| formula | space group | system | method | result |
|---|---|---|---|---|
| monoclinic GaInO3 | C2/m, no. 12 | - | DFT-PBE | mean interatomic distance between indium and its 4 nearest neighbouring atoms 2.142 Å |
| W2SSeTe2 | P3m1 | - | optB88-vdW | calculated widest gap in the density of states around EF 0.489 eV; calculated gap between the highest occupied and lowest unoccupied levels 0.489 eV |
| Ti2Zr2Si3Ge | P1, no. 1 | substitutional Sb on the Si site (site 2 of 3), 1 in every 12 substituted | DFT-PBEsol | DOS within ~0.4 eV of EF 0.454 states/eV per atom |
| CdCaF4 | R-3m, no. 166 | neutral Cd self-interstitial, pure-element reservoirs, 24-atom supercell | DFT-PBEsol | defect formation energy 3.22 eV |
| Ru2ThB2 | Fddd, no. 70 | neutral B-site vacancy, simulation box of 30 atoms | DFT-PBEsol | DOS within ~0.4 eV of EF 0.421 states/eV per atom |
| CoFeAs2(010) surface | Pmn2_1, no. 31 | 5.2 Å thick film | MACE-MPA-0 (machine-learned potential) | surface energy per unit area 1.21 J/m² |
| Ru(10-10) surface | - | 7.1 Å thick film | DFT-PBE | surface energy per unit area 2.96 J/m² |
| Pd3NiFe4B8 | Cm, no. 8 | - | revPBE | enthalpy of formation -0.19 eV per atom |